First-principles data

We ran rev-vdW-DF2//PBE0-D3(BJ) on the gas-phase reaction ScCp2Cl → ScCpCl + Cp (remark: not checked against measurements) and found that its reaction enthalpy at 298 K is 402.9 kJ/mol.
When a surface Ge atom (bonded to 3 Ge, and to Cl of the adsorbate; 0.6 Å below the adsorbate-free surface's top heavy atom) beside intact adsorbed HfCl4 on bare Ge(100) slab with p(2×2) dimer buckling (surface coverage 0.78 nm⁻²) is calculated with PBEsol ΔSCF on r2SCAN+rVV10 geometries (remark: its lab check passed, but had no case like this; a 3p hole stands in for the 3d one), the core-level Ge 3d5/2 binding energy (from the vacuum level of the adsorbate-free surface, calibrated to one measured line) is 34.21 eV and the core-level Ge 3d5/2 binding-energy shift (relative to the substrate's own line) is 0.39 eV.
We ran r2SCAN ΔSCF on an O atom (bonded to 3 Zr at 2.02 to 2.16 Å; 3.9 Å into the amorphous ZrO2 from the electrode's outer plane) in a stack of amorphous ZrO2 between TiN(001) electrodes with 5.2 more O per nm² (remark: atoms' shifts narrowly missed their lab check; one small model of the interface; the shift's zero is unsure by a few tenths of an eV) and found that its core-level O 1s binding-energy shift (relative to the mean line 3 to 5.5 Å from the metal in the amorphous ZrO2) is -0.08 eV.
We ran r2SCAN meta-GGA on interstitial hydrogen (H_i) diffusion in boron nitride (space group F-43m) (path: the lowest for long-range travel, charge -1) (remark: not checked against measurements) and found that its migration barrier is 1.38 eV, its migration volume (positive if pressure raises the barrier) is 2.0 Å³, its slope of the migration barrier with tensile biaxial strain in the (001) plane (minimum over orientations) is -116 meV/%, its slope of the migration barrier with tensile biaxial strain in the (001) plane (maximum over orientations) is -3 meV/%, its slope of the migration barrier with tensile strain under uniaxial stress along [110] (minimum over orientations) is -208 meV/% and its slope of the migration barrier with tensile strain under uniaxial stress along [110] (maximum over orientations) is 91 meV/%.
We ran r2SCAN+rVV10 on the band of the bend of SiH bonded to three Si (6 modes per cell) at the reacting site before the step Si-H* + Si(nPr)Cl3 → Si-Si(nPr)Cl2* + HCl on H–Si(100)(2×1) with one Si–H bond per dimer atom (slab model with a cell area of 1.2 nm²) and found that its harmonic wavenumber (intensity-weighted mean) is 616 cm-1 and its harmonic wavenumber with D in place of H is 455 cm-1.
We ran r2SCAN meta-GGA on the Σ3 (111)[1-10] symmetric tilt grain boundary in fcc Rh (pulled along its normal at 0 K with the lateral lattice held, 12-site bicrystal 2.7 Å across at its narrowest with boundaries 13 Å apart, 450 eV cutoff, strain counted from the clean bicrystal's length) and found that its distance between the Rh-Rh neighbours that the load stretches most (at 0% strain) is 2.69 Å and its radius of the largest void, to the nearest nucleus (at 0% strain) is 1.8 Å.
We ran CCSD(T)//ωB97X-D3(BJ) on the gas-phase ion-pair formation e⁻ + nBuSH → nPr⁺ (rearranged) + CH2SH⁻ + e⁻ (parent molecule: 1-butanethiol) (remark: not checked against measurements) and found that its thermochemical threshold energy at 0 K is 10.24 eV.
We ran ωB97M-V//ωB97X-D3(BJ) on the gas-phase ligand exchange NiCp2 + AlH3 → NiHCp + AlH2Cp (remark: not checked against measurements) and found that its transition-state enthalpy at 298 K (relative to the separated reactants, triplet path, step 1 of 2) is 0.7 kJ/mol.
We ran r2SCAN+rVV10 on monoclinic (P21/c) Hf0.5Zr0.5O2 with uncompensated vacancies on 4.69% of the O sites (stress-free, one quasi-random Hf16Zr16O61 cell) (remark: not checked against measurements) and found that its Hill bulk modulus is 161 GPa and its Hill shear modulus is 95 GPa.
When the reactant complex of the gas-phase reaction HfCpCl3 + cyclo[NHSiH2NHSiH2] → Hf(cyclo[NSiH2NHSiH2])Cl3 + CpH (singlet; second reactant: a molecular model of a silazane ring of two Si; surface modeled: silicon nitride) is calculated with ωB97X-D3(BJ) (remark: a structure keeps a stray imaginary mode), the entropy at 298 K and 1 bar relative to the separated reactants is -186.9 J/(mol K).
When purple plague (AuAl2) (space group Fm-3m) (r2SCAN structure) is calculated with LAK + Boltzmann transport with a constant relaxation time (remark: the same calculation in r2SCAN missed its lab check on Hall coefficients for a constant mean free path), the ordinary weak-field Hall coefficient at 295 K (negative if electron-like) is 1.60 ×10⁻¹⁰ m³/C.
When a freestanding (101)-oriented tetragonal ZrO2 (P42/nmc) thin film with a thickness of 8 cation layers (hkl relative to a 3.6 Å × 3.6 Å × 5.2 Å cell, unpassivated) is calculated with LDA on r2SCAN+rVV10 geometries (remark: not checked against measurements), the surface energy (mean of both faces) is 1.41 J/m2, the energy relative to the bulk monoclinic (P21/c) phase is 305.1 meV per cation, the energy of the crystal that it was cut from relative to the bulk monoclinic (P21/c) phase is 54.7 meV per cation and the magnitude of the difference between its faces' vacuum levels is 0.00 eV.
When the reaction MoH2Cp2(g) + 7 CH3OH(g) → Mo(s) + 7 CO(g) + 10 CH4(g) is calculated with RPBE//rev-vdW-DF2 (remark: this method missed its lab check, putting depositions too far uphill), the electronic reaction energy is -3.10 eV, the reaction free energy with each gas at 1 bar (200 °C) is -9.96 eV, the reaction free energy with each gas at 1 bar (300 °C) is -11.22 eV and the reaction free energy with each gas at 1 bar (400 °C) is -12.45 eV.
We ran LAK + a Boltzmann-Landauer line model on a polycrystalline fluorite CoSi2 interconnect line with no liner (aspect ratio 2, 295 K, diffuse walls, grain length = line width) (remark: not checked against measurements; some of the line model's inputs missed their lab checks; the grain boundaries' resistance may not be converged; a grain boundary is taken without spin, though a magnetic state lies lower; the grain boundaries' resistance may depend on the cell) and found that its resistance per length (8 nm wide trench) is 3880 Ω/μm, its resistance per length (10 nm wide trench) is 2080 Ω/μm, its resistance per length (15 nm wide trench) is 690 Ω/μm, its resistance per length (20 nm wide trench) is 322 Ω/μm and its resistance per length (50 nm wide trench) is 32.7 Ω/μm.
We ran PBE0-D3(BJ)//ωB97X-D3(BJ) on gaseous TiCl(NMe2) (name: chloro(dimethylamido)titanium) (remark: the singlet is spin-contaminated, so the true gap is probably about twice this) and found that its electronic energy of the singlet relative to the triplet is 0.37 eV.
We ran PBE0-D3(BJ)//ωB97X-D3(BJ) on the gas-phase reaction Hf(MeCp)2(CH3)2 + cyclo[NHSiH2NHSiH2] → Hf(cyclo[NSiH2NHSiH2])(MeCp)2(CH3) + CH4 (second reactant: a molecular model of a silazane ring of two Si; surface modeled: silicon nitride) (remark: not checked against measurements; a structure keeps a stray imaginary mode) and found that its activation enthalpy at 298 K (from separated reactants, singlet path) is 37.8 kJ/mol.